Computed values

According to r2SCAN + Boltzmann transport with a constant relaxation time, CaIrSi3 (space group I4mm) (r2SCAN structure) (remark: this method missed its lab check on Hall coefficients for a constant mean free path) has an ordinary Hall coefficient R0 at 295 K in a weak field parallel to a (negative for electron-like carriers) of 2.90 ×10⁻¹⁰ m³/C, an ordinary weak-field Hall coefficient at 295 K with the field along the c axis (negative for electron-like carriers) of 0.278 ×10⁻¹⁰ m³/C and a 295 K ordinary Hall coeff. (low field, avg. over directions, − for electrons, + for holes) of 2.03 ×10⁻¹⁰ m³/C.
According to r2SCAN+SOC + Boltzmann transport with a constant relaxation time, CdMo6Se8 (space group R-3, No. 148) (cell and coordinates from the r²SCAN meta-GGA) (remark: the same calculation in r2SCAN missed its lab check on Hall coefficients for a constant mean free path) has an ordinary Hall coefficient R0 at 295 K in a weak field parallel to a (negative for electron-like carriers) of 17.7 ×10⁻¹⁰ m³/C, an ordinary weak-field Hall coefficient at 295 K with the field along the c axis (negative for electron-like carriers) of 20.0 ×10⁻¹⁰ m³/C and a 295 K ordinary Hall coeff. (low field, avg. over directions, − for electrons, + for holes) of 18.5 ×10⁻¹⁰ m³/C.
According to r2SCAN + Boltzmann transport with a constant relaxation time, ε-Ti2N (space group P4_2/mnm, No. 136) (cell and coordinates from the r²SCAN meta-GGA) (remark: this method missed its lab check on Hall coefficients for a constant mean free path; so anisotropic that a polycrystal's value can lie far from the mean) has an ordinary Hall coefficient R0 at 295 K in a weak field parallel to a (negative for electron-like carriers) of -2.85 ×10⁻¹⁰ m³/C, an ordinary weak-field Hall coefficient at 295 K with the field along the c axis (negative for electron-like carriers) of 14.2 ×10⁻¹⁰ m³/C and a 295 K ordinary Hall coeff. (low field, avg. over directions, − for electrons, + for holes) of 2.84 ×10⁻¹⁰ m³/C.
At the r2SCAN + Boltzmann transport with a constant mean free path level, La5Pb3As (space group P6_3/mcm, No. 193) (cell and coordinates from the r²SCAN meta-GGA) (remark: this method missed its lab check; its Fermi surface is small, so slight doping could change this greatly; the mean Hall coefficient's sign depends on the scattering that is assumed; the bands' parts of the mean Hall coefficient nearly cancel, so unequal scattering could change even its sign) shows an ordinary Hall coefficient R0 at 295 K in a weak field parallel to a (negative for electron-like carriers) of 90.8 ×10⁻¹⁰ m³/C, an ordinary weak-field Hall coefficient at 295 K with the field along the c axis (negative for electron-like carriers) of -312 ×10⁻¹⁰ m³/C and a 295 K ordinary Hall coeff. (low field, avg. over directions, − for electrons, + for holes) of -43.6 ×10⁻¹⁰ m³/C.
At the r2SCAN+SOC + Boltzmann transport with a constant mean free path level, Y2Au2Sn (space group P4_2/mnm, No. 136) (cell and coordinates from the r²SCAN meta-GGA) (remark: the same calculation in r2SCAN missed its lab check; so anisotropic that a polycrystal's value can lie far from the mean) shows an ordinary Hall coefficient R0 at 295 K in a weak field parallel to a (negative for electron-like carriers) of -7.57 ×10⁻¹⁰ m³/C, an ordinary weak-field Hall coefficient at 295 K with the field along the c axis (negative for electron-like carriers) of 4.27 ×10⁻¹⁰ m³/C and a 295 K ordinary Hall coeff. (low field, avg. over directions, − for electrons, + for holes) of -3.62 ×10⁻¹⁰ m³/C.
At the PBEsol + Boltzmann transport with a constant relaxation time level, Ti2Rh6B (space group Fm-3m, No. 225) (cell and coordinates from the r²SCAN meta-GGA) (remark: the same calculation in r2SCAN missed its lab check on Hall coefficients for a constant mean free path) shows a weak-field ordinary Hall coefficient at 295 K of 3.10 ×10⁻¹⁰ m³/C.
According to LAK + Boltzmann transport with a constant mean free path, SrAg2Ge2 (space group I4/mmm, No. 139) (cell and coordinates from the r²SCAN meta-GGA) (remark: the same calculation in r2SCAN missed its lab check; a component's sign depends on the scattering that is assumed) has an ordinary Hall coefficient R0 at 295 K in a weak field parallel to a (negative for electron-like carriers) of -0.344 ×10⁻¹⁰ m³/C, an ordinary weak-field Hall coefficient at 295 K with the field along the c axis (negative for electron-like carriers) of -0.571 ×10⁻¹⁰ m³/C and a 295 K ordinary Hall coeff. (low field, avg. over directions, − for electrons, + for holes) of -0.420 ×10⁻¹⁰ m³/C.
At the r2SCAN + Boltzmann transport with a constant mean free path level, LuAg2 (space group I4/mmm, No. 139) (cell and coordinates from the r²SCAN meta-GGA) (remark: this method missed its lab check) shows an ordinary Hall coefficient R0 at 295 K in a weak field parallel to a (negative for electron-like carriers) of -3.06 ×10⁻¹⁰ m³/C, an ordinary weak-field Hall coefficient at 295 K with the field along the c axis (negative for electron-like carriers) of 3.14 ×10⁻¹⁰ m³/C and a 295 K ordinary Hall coeff. (low field, avg. over directions, − for electrons, + for holes) of -0.995 ×10⁻¹⁰ m³/C.